DFT results

Ba3BiN2 (space group No. 63) / HSE06 / theoretical bandgap 1.05 eV
BiMoS (space group No. 12) / r2SCAN+rVV10 / optical dielectric constant (real part, 633 nm) 12 / absorptive part ε_2 of the complex permittivity for 633 nm light 18
Sr2Pt3ZnAl4 (space group No. 115) / r²SCAN / formation enthalpy -0.88 eV per atom
C4H9FeN2O2S (space group No. 12) / r2SCAN+SOC / m_orb(Fe) for M ∥ [1 0 −0.08] 0.004 μB / m_orb(Fe) for M ∥ [0.18 0 1] 0.008 μB